Computed values

## Ta3Nb5N12 in Pm
PBEsol results
remark: doubtful: the cells may differ in a second way, such as a distortion that only some of them made, so their differences needn't come from the stated change
mean density of states in a window of roughly ±0.4 eV centred on EF: 0.251 states/eV per atom
formation energy referenced to the Pnma phases of Ta2N3 and Nb2N3: -3.691 meV atom⁻¹